Compound; Space group; Functional; Density of states within about 0.4 eV of the Fermi level [states/eV per atom]
CuIn5; I4/mcm, #140; DFT-PBEsol; 0.390
Mg3Sc12Zr; P4/mmm, #123; optB88-vdW; 1.643